First-principles data

Calculations on MoWO6 (space group P4mm) with MACE-MPA-0 (machine-learned potential) (remark: doubtful: the cell and its end members may not have kept one structure) yield a mixing energy relative to WO3 and MoO3 in the P4/nmm structure of 6.585 meV/atom.